Formula; System; Method; Remark; Result
near-interfacial oxygen vacancy in the SiO2/Si(110) system; 2.6 Å into the amorphous SiO2 from interface 2, at a site bonded to 2 Si, Fermi level at the VBM of Si, against O2 molecules; DFT-r2SCAN; "one site in one model; its rebonding leaves an atom further out short of a bond; not checked against measurements"; formation energy (q = +2) 6.40 eV
zinc-blende GaP; point defect Mn_Ga, charge 0, spin 2, about C3v symmetry, nucleus: P with 4 Ga at 2.36 Å, 5.98 Å from the atom with the most spin, mean of 3 alike; DFT-HSE06; -; "net spin within the atom's Voronoi cell -0.026 electrons; N_p↑ − N_p↓ in the atom's PAW sphere -0.018 electrons"
the reaction ScCp2Cl* → ScCp2* + Cl* on Al/Sc-terminated Al3Sc(111) precovered with 15.3 Al per nm²; 2.03 nm² cell; optB88-vdW//rev-vdW-DF2; "the same calculation in rev-vdW-DF2 missed its lab check on clean surfaces' barriers; the surface itself rearranges; the layer rearranges into a higher form than its reference, and a lower one may exist; only an estimate, as no saddle converged"; "E_a from the adsorbed reactant 0.77 eV; apparent activation energy relative to the gas-phase reactant -1.15 eV"
AlN(10-10), with one NH2 on each top Al and one H on each top N; "band of the bend of NH bonded to three Al (the 2nd highest in wavenumber of 3 such; one mode per cell) at the reacting site after the step N-H* + N-Hf(NH2)3* → (N)2Hf(NH2)2* + NH3 (earlier: HfCl4 binds at N-H and loses Cl as HCl, then NH3 replaces the grafted group's Cl with NH2, releasing HCl (three times)), 0.9 nm² cell"; DFT-PBEsol; "not checked against measurements; the product may have lower forms"; I_IR per cell (E ⊥ surface) 0.0 km/mol
CHCN(ads) → CH(ads) + CN(ads) on mixed-terminated (Al/Ru) RuAl(110); -; r2SCAN+rVV10//rev-vdW-DF2; "not checked against measurements; the slab's lower magnetic state isn't used"; ΔE_rxn (species adsorbed separately) -1.00 eV
S monomer on bare ZrN(100); -; transition-state theory on RPBE with r2SCAN+rVV10's prefactor; "the same calculation in r2SCAN+rVV10 missed its lab check on barriers; the program warned about an electronic state"; "hopping rate per path in the easiest direction at 25 °C 6.6e+10 s⁻¹; hopping rate per path in the easiest direction at 100 °C 1.6e+11 s⁻¹"
gaseous RuF6; name: ruthenium hexafluoride; binary-encounter-Bethe (BEB) theory on G0W0 levels//ωB97X-D3(BJ); not checked against measurements; "Maxwellian electron-impact ionization rate coefficient at T_e = 2 eV 2.5e-17 m³/s; Maxwellian electron-impact ionization rate coefficient at T_e = 3 eV 4.6e-16 m³/s; Maxwellian electron-impact ionization rate coefficient at T_e = 5 eV 5.5e-15 m³/s; Maxwellian electron-impact ionization rate coefficient at T_e = 10 eV 4.6e-14 m³/s"
perovskite-type BaTiO3 co-doped on the Ti sublattice with 1 Mg and 1 W per 8 formula units; lowest arrangement found, stress-free, space group Cm; r2SCAN+rVV10; not checked against measurements; "effective co-ordination number of titanium 5.1; maximum displacement d_max of Ti from its ideal site 0.19 Å; average distance from W to its bonded neighbors 1.924 Å; min. W bond length 1.885 Å; effective co-ordination number of tungsten 5.9; maximum displacement d_max of W from its ideal site 0.07 Å"